DFT results

* precursor complex for gas-phase protolysis, MoO₂I₂ + (CH₃)₃CNH₂ → MoO₂((CH₃)₃CNH)I + HI, singlet: ωB97X-D3(BJ) Mo–I separation for the bond that undergoes scission in the reaction 2.71 Å, Mayer bond order for the molybdenum–iodine bond that undergoes cleavage in the reaction 0.97, H–N separation for the bond that undergoes scission in the reaction 1.02 Å, Mayer bond order for the hydrogen–nitrogen bond that undergoes cleavage in the reaction 0.95, separation of the molybdenum and nitrogen atoms between which the reaction forms a bond 2.28 Å, Mayer bond order of the Mo–N bond formed in the reaction 0.45